zincblende silicon carbide, point defect Pt_Si, 3C polytype, charge -1, spin 3/2, about Td symmetry, nucleus: C with 3 Si at 1.85 Å and 1 Pt at 2.07 Å, 2.07 Å from the atom with the most spin, mean of 4 alike by DFT-HSE06 -> ¹³C isotropic hyperfine parameter a_iso 7.82 MHz, ¹³C anisotropic hyperfine parameter b (A∥ = a + 2b) 6.41 MHz, ∫(ρ↑ − ρ↓) dV over the atom's Voronoi cell 0.270 electrons, s-projected spin magnetization within the atom's PAW sphere 0.007 electrons, l = 1 component of the spin population in the atom's PAW sphere 0.128 electrons
C (space group Fd-3m), Sb on C's site, charge 0, spin 1/2, about C3v symmetry, nucleus: C with 4 C at 1.54 to 1.55 Å, 4.37 Å from the atom with the most spin, mean of 3 alike by DFT-HSE06 (remark: the cell is far too small for this state) -> ¹³C isotropic hyperfine parameter a_iso 26.8 MHz, ¹³C anisotropic hyperfine parameter b (A∥ = a + 2b) 0.08 MHz, ∫(ρ↑ − ρ↓) dV over the atom's Voronoi cell 0.005 electrons, s-projected spin magnetization within the atom's PAW sphere 0.003 electrons